* reaction Ru(cymene)(tmm)* → Ru(cyclo[C(C(CH3)2)CHCHC(CH3)CHCH])(tmm)* + H* on Ru(0001) precovered with 7.5 CO per nm², 1.59 nm² cell, cymene: p-cymene, tmm: trimethylenemethane: RPBE//rev-vdW-DF2 (remark: the barrier may be far too high, as the path may not begin at the reactant's lowest pose) ΔE$_{a}$,app (covered − clean), with gas-phase reference states 2.55 eV
* the reaction Si2Cl6* → 2 SiCl3* on Ni/Si-terminated NiSi(111) precovered with 5.2 Cl per nm², 1.16 nm² cell: r2SCAN+rVV10//rev-vdW-DF2 (remark: the same calculation in rev-vdW-DF2 missed its lab check on clean surfaces' barriers; the search may have missed a lower arrangement of the layer; only an estimate, as no saddle converged; the clean surface's value is doubtful) ΔE$_{a}$,app (covered − clean), with gas-phase reference states 2.09 eV
* reaction SiH$_{2}$I$_{2}$* → SiHI$_{2}$* + H* on Si-terminated tetragonal MoSi$_{2}$(112) precovered with 4.0 N(CH$_{3}$)$_{2}$ per nm², 1.24 nm² of surface per periodic cell: optB88-vdW//rev-vdW-DF2 (remark: the same calculation in rev-vdW-DF2 missed its lab check on clean surfaces' barriers; it binds differently on the clean surface) ΔE$_{a}$,app (covered − clean), with gas-phase reference states 0.83 eV
* adsorbed N$_{2}$O → adsorbed N$_{2}$ + adsorbed O on Rh(111) bearing 2.5 Me-amd ligands per nm², 1.57 nm² cell, Me-amd: N,N'-dimethylacetamidinate: r2SCAN+rVV10//rev-vdW-DF2 (remark: the same calculation in rev-vdW-DF2 missed its lab check on clean surfaces' barriers; the slab's lower magnetic state isn't used; the clean surface's cell may differ in width) ΔE$_{a}$,app (covered − clean), with gas-phase reference states -0.50 eV
* the reaction Ir(CH2CHCH2)3* → Ir(CH2CHCH2)2(CH2CHCH)* + H* on Ir(111) precovered with 1.9 CH2CHCH2 per nm², 1.61 nm² cell: optB88-vdW//rev-vdW-DF2 (remark: the same calculation in rev-vdW-DF2 missed its lab check on clean surfaces' barriers; the clean surface was searched harder than the layer; it binds differently on the clean surface) ΔE$_{a}$,app (covered − clean), with gas-phase reference states 0.75 eV
* bond scission in CH$_{3}$OH* to give CH$_{3}$* and OH* on Mo(110) with a pre-existing C$_{6}$H$_{6}$ adlayer of density 1.7 nm⁻², 1.75 nm² of surface per periodic cell: optB88-vdW//rev-vdW-DF2 (remark: the same calculation in rev-vdW-DF2 missed its lab check on clean surfaces' barriers; the program warned about an electronic state; the clean surface's cell may differ in width) ΔE$_{a}$,app (covered − clean), with gas-phase reference states -0.02 eV
* reaction SiN(CH3)2* → N(CH3)2* + Si* on Ru/Si-terminated CsCl-type RuSi(110) precovered with 6.2 C per nm², 0.97 nm² of surface per periodic cell: optB88-vdW//rev-vdW-DF2 (remark: the same calculation in rev-vdW-DF2 missed its lab check on clean surfaces' barriers; the saddle has no imaginary mode on a rigid slab; the surface itself rearranges; the layer rearranges into a higher form than its reference, and a lower one may exist; may include a further rebuilding of the surface; the barrier may be too low, as DFT didn't follow the whole path; the saddle is mainly another motion than the bond's breaking) ΔE$_{a}$,app (covered − clean), with gas-phase reference states 0.47 eV
* reaction SiH4* + F* → SiH3* + HF* on Si-terminated IrSi(011) (axes b < a < c) precovered with 5.1 F per nm², 1.57 nm² of surface per periodic cell: r2SCAN+rVV10//rev-vdW-DF2 (remark: the same calculation in rev-vdW-DF2 missed its lab check on clean surfaces' barriers; the barrier may be too high, as the path starts above the reactants' lowest state; DFT didn't follow the whole path; the clean surface's value is doubtful) ΔE$_{a}$,app (covered − clean), with gas-phase reference states 0.41 eV
* reaction SiH3CH3* → CH3* + SiH3* on Ni-terminated δ-Ni2Si(100) (axes b < a < c) precovered with 5.7 CO per nm², 1.05 nm² of surface per periodic cell: rev-vdW-DF2 (remark: this method missed its lab check on clean surfaces' barriers; the layer rearranges into a higher form than its reference, and a lower one may exist; only an estimate, as no saddle converged; the clean surface's value is doubtful) ΔE$_{a}$,app (covered − clean), with gas-phase reference states 1.29 eV
* reaction Ni(tmeda)Cl2* → Ni(tmeda)Cl* + Cl* on Al/Ni-terminated NiAl(110) precovered with 5.5 C2H5 per nm², 1.64 nm² cell, tmeda: tetramethylethylenediamine: optB88-vdW//rev-vdW-DF2 (remark: the same calculation in rev-vdW-DF2 missed its lab check on clean surfaces' barriers; the layer has a lower arrangement that the search missed; the saddle has no imaginary mode on a rigid slab; the layer rearranges into a higher form than its reference, and a lower one may exist; the search may have missed a lower arrangement of the layer; it binds differently on the clean surface) ΔE$_{a}$,app (covered − clean), with gas-phase reference states 0.72 eV
* reaction C2H2* → 2 CH* on Al-terminated θ-CuAl2(001) precovered with 5.5 N per nm², 1.46 nm² of surface per periodic cell: r2SCAN+rVV10//rev-vdW-DF2 (remark: the same calculation in rev-vdW-DF2 missed its lab check on clean surfaces' barriers; the barrier may be too high, as the path starts above the reactants' lowest state; the surface itself rearranges; the layer rearranges into a higher form than its reference, and a lower one may exist) ΔE$_{a}$,app (covered − clean), with gas-phase reference states -0.20 eV
* SiH$_{3}$SiH$_{2}$SiH$_{2}$–H bond-breaking step Si$_{3}$H$_{8}$* → SiH$_{3}$SiH$_{2}$SiH$_{2}$* + H* on Si-terminated NbSi$_{2}$(10$\bar{1}$2) with 7.8 CH$_{3}$O nm⁻² preadsorbed, 1.53 nm² of surface per periodic cell: r2SCAN+rVV10//rev-vdW-DF2 (remark: the same calculation in rev-vdW-DF2 missed its lab check on clean surfaces' barriers; the barrier may be too high, as the path starts above the reactants' lowest state; the surface itself rearranges; the layer rearranges into a higher form than its reference, and a lower one may exist; it binds differently on the clean surface) ΔE$_{a}$,app (covered − clean), with gas-phase reference states 3.07 eV
* surface step H$_{2}$* → 2 H* over Si-terminated CoSi$_{2}$(111) carrying 9.9 Cl per nm², 1.12 nm² of surface per periodic cell: RPBE//rev-vdW-DF2 (remark: the layer has a lower arrangement that the search missed; the barrier may be too high, as the path starts above the reactants' lowest state; the surface itself rearranges; counts from the reactant's rearranged layer; the top may be too high, as its layer is in a higher form than the reactant's; may include a further rebuilding of the surface; DFT didn't follow the whole path; the clean surface's value is doubtful) ΔE$_{a}$,app (covered − clean), with gas-phase reference states 1.40 eV
* surface step H$_{2}$* → 2 H* over Si-terminated NiSi$_{2}$(111) carrying 13.0 Ni per nm², 1.15 nm² of surface per periodic cell: rev-vdW-DF2 (remark: this method missed its lab check on clean surfaces' barriers; it binds differently on the clean surface) ΔE$_{a}$,app (covered − clean), with gas-phase reference states -0.77 eV
* SiH$_{2}$Cl$_{2}$(ads) → SiHCl$_{2}$(ads) + H(ads) on TaSi$_{2}$(10$\bar{1}$2) (Si termination, I precoverage 6.5 nm⁻²), 1.53 nm² of surface per periodic cell: r2SCAN+rVV10//rev-vdW-DF2 (remark: the same calculation in rev-vdW-DF2 missed its lab check on clean surfaces' barriers; the barrier may be too high, as the path starts above the reactants' lowest state; the layer rearranges into a higher form than its reference, and a lower one may exist; the search may have missed a lower arrangement of the layer; it binds differently on the clean surface) ΔE$_{a}$,app (covered − clean), with gas-phase reference states 3.42 eV
* reaction RhCl3* → RhCl2* + Cl* on Si-terminated MnP-type RhSi(011) (axes b < a < c) precovered with 7.6 Cl per nm², 1.58 nm² of surface per periodic cell: rev-vdW-DF2 (remark: this method missed its lab check on clean surfaces' barriers; the layer rearranges into a higher form than its reference, and a lower one may exist) ΔE$_{a}$,app (covered − clean), with gas-phase reference states 1.90 eV